Calculated properties

Task: estimate the PBE0-D3(BJ) result for the gas-phase reaction Hf(SiH3)(NMe2)3 → Hf(NMe2)3 + SiH3.
Answer: initial-state Hf-Si bond length for the ligand that is lost 2.749 Å, total Wiberg-Mayer bond order to the leaving ligand 0.79, relaxed stretching force constant of the bond being broken 102 N/m, q$_{Bader}$(leaving ligand) in the reactant -0.55 e and vertical electronic dissociation energy (unrelaxed fragments) 314 kJ mol⁻¹

Q: What does RPBE//rev-vdW-DF2 give for alpha-titanium tribromide (remark: not checked against measurements; has imaginary modes; open d shells are described poorly without a U)?
A: The harmonic formation enthalpy at 298 K relative to solid Ti and gaseous Br$_2$ at 1 bar is -1.164 eV atom⁻¹.